Computed values

crystal; case; method; remark; result
clean (110) surface of niobium; "surface Nb atom (bonded to 10 Nb, and to Mo and 2 Cl of the adsorbate; level with the adsorbate-free surface's top heavy atom; one of 4 alike) beside the adsorbed product of the step MoCl5 → MoCl4* + Cl*, coverage 0.81 per nm²"; r2SCAN ΔSCF on r2SCAN+rVV10 geometries; "its lab check passed, but had no case like this; the product may have lower forms"; "Nb 3d5/2 core-level binding energy relative to E_F (calibrated against one experimental peak) 202.79 eV; Nb 3d5/2 chemical shift referenced to the substrate's own Nb 3d5/2 line 0.52 eV; initial-state term of ΔE_B(Nb 3d5/2) relative to the substrate line 0.49 eV; Nb 3d5/2 final-state shift vs. the substrate line 0.03 eV"
F-bearing amorphous HfO2, rearranged; recoil ejection of F from the surface, kick along the outward normal to the F atom, which has 2 F-Hf bonds to the surface and lies 1.66 Å below the highest atom, 1.19 nm² cell at 0 K, one trajectory after a recoil of 10.02 eV; r2SCAN molecular dynamics; a learned potential made the glass; "restoring force on F at 5.45 fs 3.63 eV/Å; restoring force on F at 11.47 fs 4.25 eV/Å; restoring force on F at 17.28 fs 3.30 eV/Å; restoring force on F at 25.46 fs 2.06 eV/Å; restoring force on F at 34.97 fs 1.24 eV/Å; restoring force on F at 43.86 fs 0.82 eV/Å"
missing gallium atom with 3 added H near the interface of amorphous Al2O3 on amorphous InGaZnO4; 2.2 Å into the amorphous InGaZnO4 from interface 1; HSE06 hybrid DFT; "one site in one model; shallow levels aren't counted; the passivant doesn't stay bonded at the defect; the defect moves or rebonds away from this site; includes a wider rearrangement of the stack; a more oxidized form may be more stable; its depth differs with its charge"; "stable charge state at the a-InGaZnO4 VBM 4 e; most stable charge state when E_F lies at the CBM of a-InGaZnO4 0.00 e"
the reaction SiH3Cl* → SiH2Cl* + H* on Si-terminated TaSi2(10-12) precovered with 15.7 F per nm²; 1.53 nm² cell; optB88-vdW//rev-vdW-DF2; "the same calculation in rev-vdW-DF2 missed its lab check on clean surfaces' barriers; the surface itself rearranges; the layer rearranges into a lower form than its reference; an adsorbed state may be short-lived; it may split as it lands; the layer has a lower arrangement that the search missed; counts from the reactant's rearranged layer; the top may be too high, as its layer is in a higher form than the reactant's; the search may have missed a lower arrangement of the layer; may include a further rebuilding of the surface; the saddle is mainly another motion than the bond's breaking"; barrier height from the adsorbed reactant to the transition state 1.44 eV